Task: estimate the r²SCAN molecular dynamics result for the recoil ejection of Hf from the surface of hydroxylated monoclinic HfO2(-111), with 2.3 terminal OH and 2.3 bridging OH per nm², then modified (OH replaced by Br: 0.8 per nm²) (kick along the outward normal to the Hf atom, which has 6 Hf-O and 1 Hf-Br bonds to the surface and lies 2.12 Å below the highest atom, 1.31 nm² cell at 0 K) (remark: not checked against measurements; it passes close to another atom).
Answer: recoil ejection threshold for Hf leaving as HfBrO(OH) 21.6 eV